[r²SCAN molecular dynamics] Si(111), with one H on each top Si atom, then modified (H replaced by Br: 7.8 per nm²), recoil ejection of SiBr from the surface, kick along the outward normal to the group SiBr as a whole, which has 3 Si-Si bonds to the surface and whose Si lies 2.23 Å below the highest atom, 1.15 nm² cell at 0 K, one trajectory after a recoil of 16.16 eV: rise of the SiBr (at 81.03 fs) = 3.54 Å, rise of the SiBr (at 95.47 fs) = 4.05 Å, rise of the SiBr (at 110.36 fs) = 4.56 Å